DFT results

Formula  Space group  Method  Long-wavelength birefringence in the independent-particle approximation with HSE06 bands  Zero-frequency refractive index n(0) from HSE06 bands in the IPA  experiment
α-tellurium(IV) oxide  P4₁2₁2  HSE06 with independent particles, at long wavelengths  0.092  2.11  size of the birefringence = 0.16 (paratellurite, single crystal, at 589 nm), refractive index = 2.27 (at 633 nm)
4H-zinc(II) sulfide  P6₃mc  HSE06 with independent particles, at long wavelengths  0.008  2.22  ZnS (phase not stated): refractive index = 2.36 (optical region); ZnS (wurtzite, P63mc): size of the birefringence = 0.004 (single crystal, at 1400 nm)
monoclinic Sc₂MnSe₂S₂  Cm  HSE06 with independent particles, at long wavelengths  0.065  2.63  -
rhombohedral CuGdO₂  R3̄m  HSE06 with independent particles, at long wavelengths  0.104  2.00  -
tetragonal TiBi₈F₆  P4/nmm  HSE06 with independent particles, at long wavelengths  0.929  3.39  -
Bi8SiF6  I4mm  HSE06 with independent particles, at long wavelengths  0.026  3.64  -
orthorhombic PdCa₃P₂  Pnma  HSE06 with independent particles, at long wavelengths  0.130  3.11  -
rhombohedral PdMgO₃  R3c  HSE06 with independent particles, at long wavelengths  0.082  2.73  -
rhombohedral Zn₃Ca₂Ba₂As₃F₅  R3̄m  HSE06 with independent particles, at long wavelengths  0.069  2.47  -